RPBE//rev-vdW-DF2 predicts that the reaction Si3H8* → SiH3SiH2* + SiH3* on Si-terminated PtSi(011) (axes b < a < c) precovered with 3.8 CH3 per nm² (supercell area of 1.58 nm²) (remark: the reactant is unbound in this method, so this means little) has an activation energy from the adsorbed reactant of 0.93 eV.